{"formula": "MgCdS2", "sg": "Pm", "xc": "BLYP", "formation energy [eV per atom]": -1.0}
{"formula": "CuGa2AsS2", "sg": "I-4m2", "xc": "r2SCAN meta-GGA", "formation energy [eV per atom]": -0.6}
{"formula": "LiCu3TiTe4", "sg": "P-43m, no. 215", "xc": "DFT (PBEsol)", "formation energy [eV per atom]": -0.4}
{"formula": "RuPtGa2", "sg": "P4/mmm, no. 123", "xc": "HSE06 hybrid DFT", "formation energy [eV per atom]": -0.7}
{"formula": "In4GaAsP4", "sg": "R3m", "xc": "PET-OMat-S (machine-learned potential)", "formation energy [eV per atom]": -0.2}
{"formula": "Cs2KLaCl6", "sg": "Fm-3m, no. 225", "xc": "TPSS", "formation energy [eV per atom]": -2.2}
{"formula": "LuCuSi", "sg": "P63mc, no. 186", "xc": "r²SCAN+SOC", "formation energy [eV per atom]": -0.7}
{"formula": "Cd2Si", "sg": "Fm-3m, no. 225", "xc": "PET-OMAD-S (machine-learned potential)", "formation energy [eV per atom]": 0.2}
{"formula": "ZrNbAl6", "sg": "Cmmm, no. 65", "xc": "DFT-LDA", "formation energy [eV per atom]": -0.5}
{"formula": "RbAlSi", "sg": "P-6m2, no. 187", "xc": "DFT (PBEsol)", "formation energy [eV per atom]": 0.0}
{"formula": "Ti3O", "sg": "R-3c, no. 167", "xc": "MACE-MPA-0 (machine-learned potential)", "formation energy [eV per atom]": -1.4}
{"formula": "W3Si2Ge4", "sg": "C2", "xc": "r²SCAN+rVV10", "formation energy [eV per atom]": 0.1}